DFT results

We ran HISS on the complex formed by As replacing Si and C replacing O in alpha-quartz SiO$_2$ (spin magnetic moments of 1 and 0 μB in charge states +2 and +1, respectively) (remark: it has rearranged away from the named sites; the same atoms are lower as another defect; such values missed their lab check) and found that its E$_{rel}$ (q = +2, from the q = +1 geometry) is 1.30 eV, its Huang–Rhys factor S for relaxation in charge state +2 from the geometry of charge state +1 is 35, its effective vibrational energy ħΩ of the charge +2 state along the +2/+1 configuration coordinate is 29 meV, its E$_{rel}$ (q = +1, from the q = +2 geometry) is 1.64 eV, its Huang–Rhys factor S for relaxation in charge state +1 from the geometry of charge state +2 is 37 and its effective vibrational energy ħΩ of the charge +1 state along the +2/+1 configuration coordinate is 38 meV.
When the W interstitial in monoclinic HfO$_2$ [P2$_1$/c] (spin magnetic moments of 1 and 0 μB in charge states +3 and +2, respectively) is calculated with DFT (r2SCAN) (remark: such values missed their lab check), the E$_{rel}$ (q = +3, from the q = +2 geometry) is 0.83 eV, the Huang–Rhys factor S for relaxation in charge state +3 from the geometry of charge state +2 is 24, the effective vibrational energy ħΩ of the charge +3 state along the +3/+2 configuration coordinate is 27 meV, the E$_{rel}$ (q = +2, from the q = +3 geometry) is 0.79 eV, the Huang–Rhys factor S for relaxation in charge state +2 from the geometry of charge state +3 is 23 and the effective vibrational energy ħΩ of the charge +2 state along the +3/+2 configuration coordinate is 26 meV.
We ran hybrid DFT (HSE06) on Tc replacing Ti in rutile TiO$_2$ [P4$_2$/mnm] (spin magnetic moments of 2 and 3 μB in charge states -1 and -2, respectively) (remark: depends on the cell's size; from an extrapolated curve; such values missed their lab check) and found that its E$_{rel}$ (q = -2, from the q = -1 geometry) is 0.75 eV and its Huang–Rhys factor S for relaxation in charge state -2 from the geometry of charge state -1 is 20.
We ran HISS on the complex formed by Ge replacing Si and the H interstitial in 4H-SiC (Si site with quasi-cubic stacking, spin magnetic moments of 0 μB in the +1 charge state and 1 μB in the 0 charge state, with the +1 state in a metastable atomic configuration) (remark: one charge is never the lowest (negative U); such values missed their lab check) and found that its E$_{rel}$ (q = +1, from the q = 0 geometry) is 2.99 eV.
We ran hybrid DFT (HSE06) on the Ta interstitial in corundum (Al$_2$O$_3$) (spin magnetic moments of 2 and 1 μB in charge states +1 and 0, respectively) (remark: such values missed their lab check) and found that its E$_{rel}$ (q = +1, from the q = 0 geometry) is 1.76 eV, its Huang–Rhys factor S for relaxation in charge state +1 from the geometry of charge state 0 is 46, its effective vibrational energy ħΩ of the charge +1 state along the +1/0 configuration coordinate is 32 meV, its E$_{rel}$ (q = 0, from the q = +1 geometry) is 1.30 eV, its Huang–Rhys factor S for relaxation in charge state 0 from the geometry of charge state +1 is 31 and its effective vibrational energy ħΩ of the charge 0 state along the +1/0 configuration coordinate is 33 meV.
We ran DFT (r2SCAN) on C on Si's site next to interstitial Na in diamond cubic Si [Fd-3m] (net spin 1 μB at charge 0 and 0 μB at charge -1) (remark: one charge is never the lowest (negative U); the pair isn't bound at some charges; such values missed their lab check) and found that its E$_{rel}$ (q = 0, from the q = -1 geometry) is 0.17 eV, its Huang–Rhys factor S for relaxation in charge state 0 from the geometry of charge state -1 is 13, its effective vibrational energy ħΩ of the charge 0 state along the 0/-1 configuration coordinate is 13 meV, its E$_{rel}$ (q = -1, from the q = 0 geometry) is 0.17 eV, its Huang–Rhys factor S for relaxation in charge state -1 from the geometry of charge state 0 is 12 and its effective vibrational energy ħΩ of the charge -1 state along the 0/-1 configuration coordinate is 14 meV.
We ran DD-r²SCAN on Y on Zr's site in HfZrO4 [Pc] (net spin 1 μB at charge 0 and 0 μB at charge -1) (remark: the same atoms are lower as another defect; from an extrapolated curve; such values missed their lab check) and found that its E$_{rel}$ (q = 0, from the q = -1 geometry) is 1.09 eV and its Huang–Rhys factor S for relaxation in charge state 0 from the geometry of charge state -1 is 33.
When the complex formed by interstitial O and interstitial O in InGaZnO$_4$ [P2/m] (no cation disorder, net spin moment 0 μB in charge state +2 and 1 μB in charge state +1, charge state +2 being a metastable configuration) is calculated with hybrid DFT (HSE06) (remark: a lower electronic state was found; one charge is never the lowest (negative U); the pair isn't bound at some charges; such values missed their lab check), the E$_{rel}$ (q = +2, from the q = +1 geometry) is 1.26 eV.
We ran DD-r²SCAN on the complex formed by Hf replacing Si and the O interstitial in β-Si$_3$N$_4$ (μ$_{tot}$(q = -1) = 1 μB, μ$_{tot}$(q = -2) = 0 μB, q = -2 in a metastable atomic configuration) (remark: one charge is never the lowest (negative U); such values missed their lab check) and found that its E$_{rel}$ (q = -1, from the q = -2 geometry) is 1.28 eV, its Huang–Rhys factor S for relaxation in charge state -1 from the geometry of charge state -2 is 32, its effective vibrational energy ħΩ of the charge -1 state along the -1/-2 configuration coordinate is 35 meV, its E$_{rel}$ (q = -2, from the q = -1 geometry) is 1.62 eV, its Huang–Rhys factor S for relaxation in charge state -2 from the geometry of charge state -1 is 42 and its effective vibrational energy ħΩ of the charge -2 state along the -1/-2 configuration coordinate is 35 meV.
When C replacing O in wurtzite ZnO [P6$_3$mc] (μ$_{tot}$(q = +6) = 0 μB, μ$_{tot}$(q = +5) = 1 μB, q = +6 in a metastable atomic configuration) is calculated with DD-r²SCAN (remark: one charge is never the lowest (negative U); an unsure charge correction; from an extrapolated curve; such values missed their lab check), the E$_{rel}$ (q = +5, from the q = +6 geometry) is 1.15 eV.
When Mn replacing Al in 2H-AlN (spin magnetic moments of 3 and 4 μB in charge states +1 and 0, respectively) is calculated with DD-r²SCAN (remark: such values missed their lab check), the E$_{rel}$ (q = +1, from the q = 0 geometry) is 0.73 eV, the Huang–Rhys factor S for relaxation in charge state +1 from the geometry of charge state 0 is 9.3, the effective vibrational energy ħΩ of the charge +1 state along the +1/0 configuration coordinate is 70 meV, the E$_{rel}$ (q = 0, from the q = +1 geometry) is 0.86 eV, the Huang–Rhys factor S for relaxation in charge state 0 from the geometry of charge state +1 is 11 and the effective vibrational energy ħΩ of the charge 0 state along the +1/0 configuration coordinate is 73 meV.
When Cd replacing Ge in rutile GeO$_2$ (spin magnetic moments of 2 and 1 μB in charge states 0 and -1, respectively) is calculated with DD-r²SCAN (remark: such values missed their lab check), the E$_{rel}$ (q = 0, from the q = -1 geometry) is 0.71 eV, the Huang–Rhys factor S for relaxation in charge state 0 from the geometry of charge state -1 is 9.9, the effective vibrational energy ħΩ of the charge 0 state along the 0/-1 configuration coordinate is 62 meV, the E$_{rel}$ (q = -1, from the q = 0 geometry) is 0.76 eV, the Huang–Rhys factor S for relaxation in charge state -1 from the geometry of charge state 0 is 10 and the effective vibrational energy ħΩ of the charge -1 state along the 0/-1 configuration coordinate is 66 meV.
When a substitutional Pt impurity in cubic diamond (C) (spin magnetic moments of 3 and 2 μB in charge states -1 and -2, respectively) is calculated with DD-r²SCAN (remark: such values missed their lab check), the E$_{rel}$ (q = -1, from the q = -2 geometry) is 0.20 eV, the Huang–Rhys factor S for relaxation in charge state -1 from the geometry of charge state -2 is 7.1, the effective vibrational energy ħΩ of the charge -1 state along the -1/-2 configuration coordinate is 29 meV, the E$_{rel}$ (q = -2, from the q = -1 geometry) is 0.20 eV, the Huang–Rhys factor S for relaxation in charge state -2 from the geometry of charge state -1 is 6.9 and the effective vibrational energy ħΩ of the charge -2 state along the -1/-2 configuration coordinate is 29 meV.
We ran hybrid DFT (HSE06) on Pd replacing Ga in zinc-blende GaAs [F$\bar{4}$3m] (spin magnetic moments of 3 and 2 μB in charge states 0 and -1, respectively) (remark: the spin is unsure; such values missed their lab check) and found that its E$_{rel}$ (q = 0, from the q = -1 geometry) is 0.16 eV, its Huang–Rhys factor S for relaxation in charge state 0 from the geometry of charge state -1 is 14, its effective vibrational energy ħΩ of the charge 0 state along the 0/-1 configuration coordinate is 11 meV, its E$_{rel}$ (q = -1, from the q = 0 geometry) is 0.15 eV, its Huang–Rhys factor S for relaxation in charge state -1 from the geometry of charge state 0 is 13 and its effective vibrational energy ħΩ of the charge -1 state along the 0/-1 configuration coordinate is 11 meV.
When Mg replacing In in bixbyite In$_2$O$_3$ [Ia$\bar{3}$] (In site, CN = 6 (O), d$_{avg}$ = 2.19 Å, M = 1 μB (q = 0), 0 μB (q = -1), metastable at q = -1) is calculated with hybrid DFT (HSE06) (remark: the same atoms are lower as another defect; from an extrapolated curve; such values missed their lab check), the E$_{rel}$ (q = 0, from the q = -1 geometry) is 0.82 eV and the Huang–Rhys factor S for relaxation in charge state 0 from the geometry of charge state -1 is 23.
When the As vacancy in cubic BAs [F$\bar{4}$3m] (spin magnetic moments of 0 and 1 μB in charge states +1 and 0, respectively) is calculated with hybrid DFT (HSE06) (remark: the same atoms are lower as another defect; such values missed their lab check), the E$_{rel}$ (q = +1, from the q = 0 geometry) is 0.07 eV, the Huang–Rhys factor S for relaxation in charge state +1 from the geometry of charge state 0 is 2.4, the effective vibrational energy ħΩ of the charge +1 state along the +1/0 configuration coordinate is 28 meV, the E$_{rel}$ (q = 0, from the q = +1 geometry) is 0.06 eV, the Huang–Rhys factor S for relaxation in charge state 0 from the geometry of charge state +1 is 2.3 and the effective vibrational energy ħΩ of the charge 0 state along the +1/0 configuration coordinate is 28 meV.
We ran hybrid DFT (HSE06) on Bi replacing Zr in monoclinic ZrO$_2$ (spin magnetic moments of 0 and 1 μB in charge states +1 and 0, respectively) (remark: one charge is never the lowest (negative U); such values missed their lab check) and found that its E$_{rel}$ (q = +1, from the q = 0 geometry) is 1.03 eV, its Huang–Rhys factor S for relaxation in charge state +1 from the geometry of charge state 0 is 17, its effective vibrational energy ħΩ of the charge +1 state along the +1/0 configuration coordinate is 56 meV, its E$_{rel}$ (q = 0, from the q = +1 geometry) is 1.13 eV, its Huang–Rhys factor S for relaxation in charge state 0 from the geometry of charge state +1 is 19 and its effective vibrational energy ħΩ of the charge 0 state along the +1/0 configuration coordinate is 54 meV.
We ran DD-r²SCAN on Sb replacing Hf in HfSiO$_4$ [I4$_1$/amd] (spin magnetic moments of 0 and 1 μB in charge states -3 and -4, respectively) (remark: one charge is never the lowest (negative U); such values missed their lab check) and found that its E$_{rel}$ (q = -3, from the q = -4 geometry) is 1.59 eV, its Huang–Rhys factor S for relaxation in charge state -3 from the geometry of charge state -4 is 50, its effective vibrational energy ħΩ of the charge -3 state along the -3/-4 configuration coordinate is 27 meV, its E$_{rel}$ (q = -4, from the q = -3 geometry) is 1.36 eV, its Huang–Rhys factor S for relaxation in charge state -4 from the geometry of charge state -3 is 44 and its effective vibrational energy ħΩ of the charge -4 state along the -3/-4 configuration coordinate is 26 meV.